Task: estimate the PBEsol on HSE06 geometries result for boron on a lattice site next to aluminum on a lattice site (BSi–AlSi) in silicon (charge -1, spin 1/2, about C3v symmetry, nucleus: Si with 4 Si at 2.36 to 2.37 Å, 5.75 Å from the atom with the most spin, mean of 3 alike) (remark: probably depends on the cell's size).
Answer: spin density integrated over the atom's Voronoi cell 0.009 electrons